When a (311) film of intermetallic AuAl2 (around 13 Å in thickness) is calculated with r²SCAN, the work function Φ is 4.7 eV. When a (10-11) slab of zirconium oxide (Zr3O2) [R-3c] (film thickness 13.8 Å) is calculated with r2SCAN+D3(BJ), the work function Φ is 2.9 eV. We ran v2-sregTM on the (11-20) surface of Nb2BAs [P63/mmc] (8.4 Å film) and found that its work function Φ is 4.2 eV. We ran r2SCAN+D3(BJ) on a (110) slab of intermetallic LaAuSn [F-43m] (film thickness 12.2 Å) and found that its work function Φ is 3.4 eV. When a (110) film of intermetallic Co3Pt2Al (~8 Å thick ({110} of the parent tetragonal lattice), outermost Al replaced by Cu) is calculated with PBEsol, the work function Φ is 5.1 eV. When the (100) surface of CaIrNiP2 [I-4m2] (7.9 Å film) is calculated with r2SCAN+rVV10, the work function Φ is 4.0 eV. When a (110) slab of intermetallic PdNi2Zn3 [P4/mmm] (film thickness 5.9 Å) is calculated with PBEsol, the work function Φ is 4.7 eV. We ran r²SCAN on a (0001) slab of intermetallic Mg6In8Ga [R-3] (film thickness 12.2 Å) and found that its work function Φ is 4.0 eV. When a (100) slab of YGeS [I4/mmm] (film thickness 7.5 Å) is calculated with LDA, the work function Φ is 4.9 eV. We ran r²SCAN on a (001) slab of intermetallic SrZnGa2 [Cmcm] (film thickness 10.1 Å) and found that its work function Φ is 4.0 eV. We ran PBEsol on the (10-10) surface of NiAgCu4 [P-3m1] (9.0 Å film) and found that its work function Φ is 4.7 eV. We ran LDA on a (10-10) slab of intermetallic FeCo5 [P-62m] (film thickness 11.1 Å) and found that its work function Φ is 4.3 eV. We ran PBEsol on the (100) surface of NpCu2Ge2 [I4/mmm] (4.0 Å film) and found that its work function Φ is 4.2 eV. We ran r²SCAN on the (100) surface of Ba2TaS2Se2 [I4/mmm] (9.5 Å film) and found that its work function Φ is 3.2 eV. We ran PBEsol on a (110) slab of Ag4TeSe5 [I4/m] (film thickness 18.5 Å) and found that its work function Φ is 4.8 eV. We ran r²SCAN on a (0001) film of chromium nitride (Cr3N2) (thickness ~7 Å, C replacing the outermost N atoms) and found that its work function Φ is 6.0 eV.